## InGaZnO4 (amorphous, low density, 5.24 g/cm³), In atom (bonded to 5 O; 3.74 Å from the defect) at an O vacancy holding one H (charge +1; as H on metal; the missing O was bonded to 1 In, 1 Ga and 1 Zn; nearest metals In at 2.1 Å, Zn at 2.4 Å, Ga at 3.3 Å, In at 3.5 Å and Zn at 3.7 Å)
LAK on r²SCAN geometries results
remark: such values missed their lab check, which had only other elements; a learned potential made the glass; includes a lasting rearrangement of the glass
quadrupole coupling C_Q of ¹¹⁵In: 250 MHz